## polar orthorhombic (Pca21) HfO₂ with Ba on 3.12% of the cation sites and compensating vacancies on 1.56% of the O sites, epitaxially strained to the (111) plane of the polar phase at +3% biaxial strain, in its own lowest-energy orientation, single Hf₃₁BaO₆₃ SQS
HSE06 on r2SCAN+rVV10 geometries results
remark: not checked against measurements
calculated band-gap energy (counting any defect levels): 5.6 eV

## w-Al₀.₇₅Sc₀.₂₅N with 6.25% Si and 2.08% compensating vacancies on the cation sublattice, (0001)-oriented film at +2% biaxial strain, single Al₃₂Sc₁₂Si₃N₄₈ special quasirandom structure
DFT-PBEsol results
remark: the same calculation in HSE06 missed its lab check
calculated band-gap energy (counting any defect levels): 2.6 eV

## antipolar orthorhombic (Pbca) ZrO2 with La on 6.25% of the cation sites, Y on 6.25% of the cation sites and compensating vacancies on 3.12% of the O sites, stress-free, one quasi-random Zr28La2Y2O62 cell
HSE06 on r2SCAN+rVV10 geometries results
remark: not checked against measurements
calculated band-gap energy (counting any defect levels): 5.4 eV

## antipolar orthorhombic (Pbca) ZrO2 with Sc on 6.25% of the cation sites and compensating vacancies on 1.56% of the O sites, clamped to the polar phase's (111) plane at -3% biaxial strain, in its own lowest orientation, one quasi-random Zr30Sc2O63 cell
HSE06 on r2SCAN+rVV10 geometries results
remark: not checked against measurements
calculated band-gap energy (counting any defect levels): 4.8 eV

## 4-layer WS₂ slab with the stacking sequence AbA BcB AbA BcB, atomic planes listed from the bottom, A/B/C for anions and a/b/c for cations
HSE06 on r2SCAN+rVV10 geometries results
remark: not checked against measurements
calculated band-gap energy: 1.7 eV

## periodic (110) heterostructure of rutile-structured TiO₂ and SiO₂, 2 and 1 cation planes in turn, stress-free, space group Cmcm
DD-PBE0 on r2SCAN+rVV10 geometries results
remark: not checked against measurements; functionals give different space groups; one mode may be slightly unstable
calculated band-gap energy: 2.8 eV

## vacancy-compensated Hf-doped zinc-blende Al₀.₆₇Sc₀.₃₃N (Hf on 12.5% and vacancies on 4.17% of cation sites), zero stress, one Al₂₄Sc₁₆Hf₆N₄₈ special quasirandom structure (SQS)
r2SCAN+rVV10 results
remark: the same calculation in HSE06 missed its lab check
calculated band-gap energy (counting any defect levels): 1.8 eV

## polar orthorhombic (Pca21) HfO₂ with Al on 6.25% of the cation sites and compensating vacancies on 1.56% of the O sites, (111) film under -1% biaxial strain, one quasirandom Hf₃₀Al₂O₆₃ supercell, lowest of the unconstrained polarization-reversal paths found, 32 f.u. reversed
HSE06 on r2SCAN+rVV10 geometries results
remark: the saddle is unconfirmed
calculated band-gap energy (at the transition state): 6.0 eV

## layered hexagonal (held flat) AlN with B on 8.33% of the cation sites, stress-free, one quasi-random Al44B4N48 cell
HSE06 on r2SCAN+rVV10 geometries results
remark: this method missed its lab check
calculated band-gap energy (counting any defect levels): 4.4 eV

## AbC AcB-stacked antiparallel bilayer HfSe₂, vertical pressure Pz = 4 GPa, site labels in bottom-up order, uppercase anions
HSE06 on r2SCAN+rVV10 geometries results
remark: not checked against measurements
calculated band-gap energy: 1.2 eV

## TiO₂ (rutile), (111) film at 25% of the full misfit strain on MoO₂, space group C2/c
DFT (LDA) results
remark: not checked against measurements
calculated band-gap energy: 1.9 eV

## w-GaN:Yb with Yb at 25% of cation sites, zero stress, single Ga₃₆Yb₁₂N₄₈ SQS, lowest-energy unconstrained switching path found, 48 f.u. reversed
HSE06 on r2SCAN+rVV10 geometries results
remark: 4f levels left out
calculated band-gap energy (at the transition state): 2.9 eV

## cubic rocksalt (B1) ZnO with 4.17% strontium substitution on the cation sublattice, zero stress, one Zn₄₆Sr₂O₄₈ special quasirandom structure (SQS)
DFT-PBEsol results
remark: the same calculation in HSE06 missed its lab check
calculated band-gap energy (counting any defect levels): 0.9 eV

## wurtzite AlN with Ca on 8.33% of the cation sites and Si on 8.33% of the cation sites, (0001) film at -1% biaxial strain, one quasi-random Al40Ca4Si4N48 cell
HSE06 on r2SCAN+rVV10 geometries results
remark: this method missed its lab check
calculated band-gap energy (counting any defect levels): 4.5 eV

## wurtzite-type GaN with zinc substituted on 8.33% and titanium on 8.33% of the cation sites, (0001)-oriented film at -2% biaxial strain, single Ga₄₀Zn₄Ti₄N₄₈ special quasirandom structure
DFT (LDA) results
remark: the same calculation in HSE06 missed its lab check
calculated band-gap energy (counting any defect levels): 1.4 eV

## polar orthorhombic (Pca21) ZrO2 with Al on 6.25% of the cation sites and W on 3.12% of the cation sites, stress-free, one quasi-random Zr29Al2WO64 cell
hybrid DFT (HSE06) results
remark: not checked against measurements
calculated band-gap energy (counting any defect levels): 4.3 eV

## Ca-doped SrTiO₃ perovskite (3 Ca replacing Sr per 8 f.u.), one quasi-random cell, stress-free, space group Pm
DFT-PBEsol results
remark: not checked against measurements
calculated band-gap energy: 2.2 eV

## wurtzite ZnO alloyed with Mg at 50% of cation sites, with Mg filling contiguous (0001) planes in turn, unstressed, Zn₂₄Mg₂₄O₄₈ simulation cell, collective (uniform) polarization switching through a layered hexagonal intermediate structure
HSE06 on r2SCAN+rVV10 geometries results
calculated band-gap energy (at the transition state): 3.6 eV

## polar orthorhombic HfO₂ with Ti substituting for 6.25% of the cations, (111)-oriented film at -3% biaxial strain, single Hf₃₀Ti₂O₆₄ special quasirandom structure
HSE06 on r2SCAN+rVV10 geometries results
remark: not checked against measurements
calculated band-gap energy (counting any defect levels): 4.8 eV

## wurtzite Al₀.₇₅Sc₀.₂₅N with 6.25% Zn on the cation sublattice compensated by V_N on 2.08% of N sites, zero stress, single Al₃₃Sc₁₂Zn₃N₄₇ SQS, lowest-energy unconstrained switching path found, 48 f.u. reversed
HSE06 on r2SCAN+rVV10 geometries results
calculated band-gap energy (at the transition state): 2.4 eV

## sphalerite-type Al₀.₇₅Sc₀.₂₅N with Zn and Si occupying 2.08% and 2.08% of the cation sublattice, respectively, zero stress, one Al₃₄Sc₁₂SiZnN₄₈ special quasirandom structure (SQS)
r2SCAN+rVV10 results
remark: the same calculation in HSE06 missed its lab check
calculated band-gap energy (counting any defect levels): 2.9 eV

## vdW heterojunction of 1L SnSe₂ on 1L HfSe₂ with antiparallel AbC-AcB stacking order, stacking listed bottom to top, anions in uppercase, layers strained to a common in-plane lattice constant
rev-vdW-DF2 with spin-orbit coupling results
remark: not checked against measurements
calculated band-gap energy: 0.2 eV

## w-ZnO with 8.33% La and 4.17% compensating vacancies on the cation sublattice, zero stress, one Zn₄₂La₄O₄₈ special quasirandom structure (SQS)
hybrid DFT (HSE06) results
remark: this method missed its lab check
calculated band-gap energy (counting any defect levels): 2.8 eV

## cadmium-doped tetragonal Hf₀.₅Zr₀.₅O₂ (space group P42/nmc) with Cd on 9.38% of its cation sites and compensating vacancies on 4.69% of its O sites, zero stress, one Zr₁₅Hf₁₄Cd₃O₆₁ special quasirandom structure (SQS)
HSE06 on r2SCAN+rVV10 geometries results
remark: not checked against measurements; the tetragonal cell is distorted, and is tetragonal only on average
calculated band-gap energy (counting any defect levels): 4.9 eV